{"formula": "hydroxylated α-cristobalite SiO₂(101) (single silanols, 4.9 OH/nm²)", "case": "band of the O-H stretch of OH bonded to Hf (one mode per cell) at the reacting site after the step Hf-O-H* + GaMe3 → Hf-O-GaMe2* + CH4 (earlier: HfCl4 binds at O-H and loses Cl as HCl, then H2O replaces the grafted group's Cl with OH, releasing HCl (three times)), 1.6 nm² cell", "xc": "r²SCAN+rVV10", "remark": "not checked against measurements; the product may have lower forms", "infrared intensity (per cell, field normal to the surface) [km/mol]": 6.0}